| Compound | Space group | System | Theory | Average DOS within approximately ±0.4 eV of the Fermi level [states/eV per atom] |
|---|---|---|---|---|
| Al₃Pd₂Sc₃Si | P31m | - | r²SCAN+SOC | 0.443 |
| Hf3TaN4 | Pmm2 | neutral C interstitial, 32-atom cell | GGA-PBEsol | 0.281 |
| NiPd₃Sb₈ | R3̄ | neutral interstitial Sb, 24-atom supercell | GGA-PBEsol | 0.402 |
| ordered TiTa₀.₅Nb₀.₅Te | P4mm | - | vdW-DF-cx | 0.739 |
| NiRhCaSi₂ | I4̄m2 | - | r²SCAN | 0.513 |
| Pt₅Ba₂Si | I4mm | Pb substituting for Si, 1 out of 4 | r²SCAN | 0.341 |
| ordered Sn₀.₅Ge₀.₁₈₇₅Si₀.₃₁₂₅ | Pm | - | HSE12s | 0.056 |
| CoTa₂Si₂ | C2/m | Ni substituting for Co, 1 out of 6 | r²SCAN | 0.449 |